Computed values

| Formula | Symmetry | System | Functional | Remark | Result |
|---|---|---|---|---|---|
| RuNi3CuAl5 | P4mm | - | r²SCAN | - | cell parameter a 2.947 Å; lattice parameter c 14.18 Å; density 6.412 g cm⁻³; average nearest-neighbour interatomic distance 2.509 Å; shortest Al–neighbor distance in the first coordination shell 2.486 Å; largest Al–ligand distance in the first coordination shell 3.019 Å |
| orthorhombic ordered PbS0.25Se0.75 | #74 | - | PET-MAD-S 1.6 (machine-learned potential) | - | mean atomic volume 29 Å³/atom |
| rhombohedral ordered MnZr0.5Ti0.5O3 | #146 | - | PBE+U | doubtful | hole conductivity effective mass (directional harmonic mean) 2.898 m_e |
| monoclinic Ba2Bi2O2Se3 | #12 | -0.75% strain applied along the [010] axis | PBEsol | - | E(ε) − E(0) 0.351 meV/atom; tension-positive uniaxial stress -0.527 GPa |
| cubic RbSnF3 | #221 | - | PBE | - | elastic tensor component C44 9.54 GPa; Poisson's ratio (Hill) 0.332; speed of sound (longitudinal, polycrystalline) 3.941 km/s; v_t (polycrystal) 1.975 km/s; θ_D^el 236.1 K |
| tetragonal Cs2MnCoF6 | #123 | - | PBE+U | - | E_form -2.8 eV/atom |
| Ga3PAs2 | Cm | Cm order with 44% unlike pairs | PBEsol | - | cell parameter a 20.51 Å; length of lattice vector b 3.950 Å; lattice parameter c 6.840 Å; density 4.957 g cm⁻³; average nearest-neighbour interatomic distance 2.395 Å; lattice angle β of the conventional cell 109.4 ° |
| orthorhombic ordered W0.5Mo0.5 | #65 | uniaxially strained by +1.6% along [001], zero transverse strain | PBE | - | average nearest-neighbour interatomic distance 2.749 Å; shortest Mo–neighbor distance in the first coordination shell 2.749 Å; largest Mo–ligand distance in the first coordination shell 2.775 Å |